Task: estimate the HSE12+SOC result for CsPdCl3 (space group Ibam).
Answer: calculated Eg^dir 3.730 eV